La₄Ga₂SiGe₅ (C2, no. 5) was studied in vdW-DF2 (remark: doubtful: it includes the strain energy of another functional's geometry), where its mixing energy relative to La₂GaSi₃ and La₂GaGe₃ in the Imm2 structure equals 3.531 meV/atom.